- SrPdP (space group I41md): HSE06 (remark: doubtful: it includes the strain energy of another functional's geometry) enthalpy of formation -1.09 eV/atom
- SrAsH (space group P21/m), (110) surface, 6.3 Å thick: r2SCAN+D3(BJ)+SOC E_vac − E_VBM 3.84 eV
- TaCrN (space group P31m), (10-10) surface, 13.1 Å thick: SevenNet-0 (machine-learned potential) specific surface energy 1.95 J m⁻²
- ordered Cs0.5Rb1.5GeCl3Br (space group Amm2): PBEsol (remark: doubtful) reciprocal of the direction-averaged inverse hole effective mass 0.193 mₑ
- thortveitite-type manganese pyroarsenate, (110) surface, 10.4 Å thick: HLE17 (remark: not the ground state) E_vac − E_VBM 8.26 eV
- Co5CuGa4 (space group P4/mmm), (110) surface, 6.0 Å thick: r²SCAN (remark: doubtful) N(E) within ~0.2 eV of E_F 0.545 states/eV per atom, near-E_F spin polarization -25.80 %, maximum atom-resolved spin moment 1.627 μB
- MgAuSb (space group F-43m), (110) surface, 9.1 Å thick: r²SCAN N(E) within ~0.2 eV of E_F 0.124 states/eV per atom
- Ir4Co, slab cut parallel to the (0001) plane, parent-cubic {111} orientation, with a thickness of about 11 Å: LDA+SOC magnetic moment per atom 0.30 Bohr magnetons per atom
- Y2ScRh3 (space group P4/mmm), Mg substituting for Sc, 1 in 4: BEEF-vdW N(E) within ~0.4 eV of E_F 0.464 states/eV per atom
- copper(II) chromate (space group C2/c), point defect V_Cu^{×}, periodic cell with 36 atoms: r²SCAN (remark: doubtful: the average over energy may be far from the value at the Fermi level itself, and can even change the other way) N(E) within ~0.4 eV of E_F 0.239 states/eV per atom
- Ta4Mo (space group I4/mmm): HSE06 calculated energy band gap 0.00 eV
- ordered Sn0.5Ge0.5Se0.5Te0.5 (space group P3m1), point defect Ge_i^{×}, 48-atom supercell, referenced to the pure elements: r²SCAN (remark: doubtful: the cells may differ in a second way, such as a distortion that only some of them made, so their differences needn't come from the stated change) energy of formation 2.91 eV
- SrZn3Ga (space group I4mm), neutral O interstitial, 25-atom cell: PBEsol N(E) within ~0.4 eV of E_F 0.348 states/eV per atom
- Al2S2Se (space group I41md): PET-MAD-S 1.6 (machine-learned potential) enthalpy of formation -1.19 eV/atom
- Ge2Sb2Se5 (space group P-3m1), sheet, 1 layer: rev-vdW-DF2 enthalpy of formation -0.23 eV/atom
- zinc aluminum selenide (space group I41/amd), point defect Te_Se, site fraction 1/32: AM05 calculated largest spacing between adjacent energy levels near the Fermi level 1.348 eV, calculated gap between the highest occupied and lowest unoccupied levels 1.348 eV; vs measured: undoped ZnAl2Se4 (I-4): band gap 3.68 eV (single crystal, 10 K, direct, from A exciton series limit, E||c, excitonic reflection spectra)